Calculated properties

Si3Ge2Sn(100) in I-4m2 (8.0 Å film, hydrogen-capped) was studied in LDA (remark: doubtful: it includes the strain energy of another functional's geometry), where its surface energy γ relative to the bulk crystal and gas-phase H2 equals 0.189 J m-2.
Within r²SCAN, a Cu_{Mg} center (12-fold site) in anticotunnite dimagnesium silicide (1 in 16) is found to have an energy of substitution of 0.33 eV.
Within r²SCAN, a neutral Nb_{i} center in Nb-Ag-In compound NbAgIn2 in P4/mmm (32-atom cell, from the pure elements) is found to have a defect formation enthalpy ΔHf of 4.48 eV.
A Ge_{Al} center (6-fold site) in theta-aluminium oxide (1 in 12) was studied in GGA-PBEsol, where its net magnetic moment of the simulation cell (spin only) equals 0.958 μB and its maximum spin magnetic moment on a single atom equals 0.338 μB.
A Eu_{Gd} center in pyrochlore gadolinium titanate (1 in 8) was studied in GGA-PBEsol, where its lattice constant a equals 10.13 angstrom, its average nearest-neighbor distance at the 2-coordinate dopant site equals 2.206 angstrom and its change in average atomic volume equals 0.144 %.
Within optB86b-vdW, a neutral V_{Sn} center (13-fold site) in Ag-Sn compound AgSn5 in Fmmm (24-atom cell) is found to have an electronic density of states near the Fermi level (within about 0.4 eV) of 0.464 states/eV per atom.
A neutral V_{Rh} center in Y-Rh-Au compound YRhAu2 in P4/mmm (32-atom cell, from the pure elements) was studied in HSE (remark: doubtful: it includes the strain energy of another functional's geometry), where its defect formation enthalpy ΔHf equals 1.85 eV.
Within GGA-PBEsol, the (110) facet of Co-Pt-Ni-Al compound CoPtNi2Al4 in P4mm (8.1 Å film) is found to have a computed energy gap of 0.00 eV.
PtSn2Nb2S10 (platinum tin niobium sulfide) in Cm was studied in HSE06+D3(BJ), where its computed energy gap equals 0.39 eV.
Within r²SCAN, a (110)-oriented film of Au3Sn2Sb (gold tin antimonide) (about 13 Å thick (on the ordered crystal's own axes), with In for the outermost Sn) is found to have an electronic density of states near the Fermi level (within about 0.2 eV) of 0.373 states/eV per atom.
Within r²SCAN, Sr2CaMgCl8 (strontium calcium magnesium chloride) in Immm is found to have a volume of 29.1 Å3/atom.
Within HSE, BaPdSbO6 in P312 is found to have a computed energy gap of 0.00 eV.